DFT results

Within HSEsol, WAg5Zn4 (P4/mmm) is found to have a calculated band gap of 0.00 eV.